{"formula": "In3Ga3P5As", "sg": "Cm", "case": "1:1 superlattice", "xc": "GGA-PBEsol", "calculated bandgap [eV]": 0.56}
{"formula": "YTaSiGe", "sg": "Pc", "case": "2:2 superlattice", "xc": "MACE-MPA-0 (machine-learned potential)", "Voigt–Reuss–Hill shear modulus [GPa]": 71.26, "E_VRH [GPa]": 181.8, "Poisson's ratio from the Hill-averaged bulk and shear moduli": 0.276, "polycrystalline longitudinal sound velocity [km/s]": 5.273, "polycrystalline transverse sound velocity [km/s]": 2.934, "θD from elastic constants [K]": 367.3}
{"formula": "ordered ZnS0.5Se0.5", "sg": "P3m1", "xc": "Stillinger-Weber (force field)", "volume per atom [Å³/atom]": 21.4}
{"formula": "ordered Hf0.5Zr0.5WN2", "sg": "P-6m2", "case": "1:1 superlattice", "xc": "MACE-MPA-0 (machine-learned potential)", "Voigt–Reuss–Hill shear modulus [GPa]": 99.13, "E_VRH [GPa]": 259.1, "C11 [GPa]": 367.1, "C12 [GPa]": 143.3, "C13 [GPa]": 145.6, "C33 [GPa]": 414.1}
{"formula": "SrH2", "sg": "Fm-3m", "xc": "PBE+D3(BJ)", "polycrystalline longitudinal sound velocity [km/s]": 4.853, "polycrystalline transverse sound velocity [km/s]": 2.906, "θD from elastic constants [K]": 377.4}
{"formula": "ordered Ga0.5Al0.5As0.5P0.5", "sg": "Pmm2", "case": "1:1 superlattice", "xc": "GGA-PBEsol", "density [g/cm3]": 3.910, "average distance from each atom to its closest neighbor [Å]": 2.394, "a-axis lattice constant [Å]": 3.933, "lattice parameter b [Å]": 3.935, "lattice parameter c [Å]": 5.560, "mean nearest-neighbour (NN) distance of phosphorus for a coordination number of 4 [Å]": 2.380}
{"formula": "NbS2", "case": "sheet, two layers, parallel, S over a deeper S", "xc": "DFT-LDA", "electronic DOS in a window of about ±0.2 eV centered on the Fermi energy [states/eV per atom]": 0.641}
{"formula": "SnS2", "case": "sheet, two layers, turned 180°, S over Sn", "xc": "PBE+D3(BJ)", "a-axis lattice constant [Å]": 3.665, "average distance from each atom to its closest neighbor [Å]": 2.585, "distance between the outermost atomic planes [Å]": 8.812, "center-to-center interlayer distance [Å]": 5.843}